crystal & space group & system & functional & remark & result \\
\hline
orthorhombic calcium lead titanium oxide (CaPbTi$_{2}$O$_{6}$) & Pmm2, no. 25 & -2.25% uniaxial strain along [010], other dimensions held & DFT (LDA) & doubtful: it includes the strain energy of another functional's geometry & energy relative to the unstrained structure -2.431 meV per atom \\
hexagonal intermetallic Cd$_{2}$Bi & P6/mmm, no. 191 & on the lattice of In2Bi & PET-OMAD-S (machine-learned potential) & - & min. optical phonon freq. at Γ (imag. as negative) -30.49 cm-1 \\
cubic BiLi$_{3}$ & - & - & DFT (PBE) & - & bulk modulus B$_{0}$ 28 GPa \\
AlAgCu & Imma & on the lattice of MgAgCu & rev-vdW-DF2 & - & DOS within ~0.2 eV of E$_{F}$ 0.303 states/eV per atom \\
rhombohedral InO$_{3}$P & R3m, no. 160 & - & rev-vdW-DF2 & - & m$_{e}$* 0.18 m₀ \\
WMoSe4 & P-6m2 & -1.6% biaxial strain in the (0001) plane & PBE+D3(BJ) & - & m$_{e}$* 0.44 m₀ \\
trigonal intermetallic NiZnSn$_{2}$ & P$\bar{3}$m1, no. 164 & -3% biaxial strain in the (0001) plane & DFT (PBE) & - & lattice constant a 4.114 Å; unit-cell parameter c 5.184 Å; crystal density 7.901 g/cm³; nearest-neighbor distance averaged over all atoms 2.603 Å; min. Ni–1NN distance 2.592 Å; longest Ni–X distance (X = first-shell neighbor) 2.615 Å \\
trigonal ordered ZnSe$_{0.5}$Te$_{0.5}$ & P3m1, no. 156 & - & Stillinger-Weber (force field) & - & elastic constant C$_{44}$ 28.31 GPa; Poisson's ratio (Voigt–Reuss–Hill average) 0.316; longitudinal acoustic velocity (polycrystalline average) 4.721 km/s; polycrystalline transverse sound velocity 2.448 km/s; Debye temperature from elastic constants 276.6 K \\